Calculated properties

When unstrained La2Si2O7 (phase not stated) is measured, the refractive index is 1.752 (at 589 nm, least principal value). Within PBEsol, H-type La2Si2O7 in P-1 (+0.75% uniaxial strain along [010]) is found to have a lowest optical phonon at the zone centre (negative if imaginary) of 46.52 cm⁻¹, a mean electronic relative permittivity of 3.749 and a long-wavelength refractive index (mean over directions) of 1.936.